Simulation summary

compound  space group  case  theory  interatomic distance of the Cu-Cu neighbours stretched most by the load at 0% strain in shear [Å]  interatomic distance of the Cu-Cu neighbours stretched most by the load at 1.4% strain in shear [Å]  interatomic distance of the Cu-Cu neighbours stretched most by the load at 3.5% strain in shear [Å]  interatomic distance of the Cu-Cu neighbours stretched most by the load at 7% strain in shear [Å]  interatomic distance of the Cu-Cu neighbours stretched most by the load at 10.5% strain in shear [Å]  interatomic distance of the Cu-Cu neighbours stretched most by the load at 12.2% strain in shear [Å]
intermetallic CuBe  Pm-3m  in shear on (112) along [-1-11], other stresses relaxed  r²SCAN  2.672  2.695  2.731  2.794  2.858  2.890